Calculated properties

α-SrSiO3 [C2/c], (10-1) surface, ending in O over Sr by r²SCAN → filled surface states above valence top 0.71 eV, tensile surface stress averaged over directions 0.3 N/m
BaSi6N8 (010) [Imm2], terminated by 2 N over N by r²SCAN → filled surface states above valence top 0.42 eV, empty surface states below conduction bottom 0.80 eV, tensile surface stress averaged over directions -0.8 N/m